Simulation summary

DFT (r2SCAN) predicts that a (111)-oriented surface of MgTaZn6 (No. 225) has a surface energy of 1.40 J/m2.

DFT (r2SCAN) predicts that TiSnF6 (No. 148) has an energy of formation of -3.17 eV/atom.

DFT (r2SCAN) gives CoCuAl2 (Fm-3m) a volume of 12.1 Å³/atom.

hybrid DFT (HSE06) predicts that GaTiAsO6 (No. 150) has a theoretical band gap of 4.25 eV.